Calculated properties

formula & symmetry & system & theory & remark & result \\
\hline
tetragonal BaCr2As2 & No. 139 & - & GGA-PBEsol & - & density 6.44 g/cm³; energy above competing phases 39 meV/atom; states at Fermi level 0.64 per eV per atom \\
hexagonal Y2Co7B3 & No. 191 & - & r²SCAN & - & energy of formation -0.31 eV per atom \\
orthorhombic Hg2PI & No. 62 & - & HSE06+D3 & - & energy of formation -0.15 eV per atom \\
(102) tetragonal ZnBeO2 surface & No. 122 & - & r²SCAN & - & ionization potential 6.64 eV \\
trigonal Fe2Co3Si & No. 164 & double counting: fixed, bands: pbesol, kelvin: 600 & PBEsol+DMFT at 600 K with a fixed double counting, paramagnetic & - & paramagnet's gap by DMFT 0.0 eV; paramagnet's largest lasting local moment along one axis by DMFT 2.52 μB; largest instantaneous local moment along one axis by DMFT 2.74 μB \\
monoclinic MgTi5N6 & No. 12 & - & r²SCAN & - & volume 9.5 Å³ per atom \\
YAB (YAl3(BO3)4) & R32 & - & diffusion Monte Carlo on cohesion (with LDA's fixed nodes) & - & cohesive energy by diffusion Monte Carlo 6.75 eV per atom \\
rhombohedral NaIrF6 & No. 148 & - & r²SCAN & the magnetic order is undecided & net moment 0.00 μB per atom \\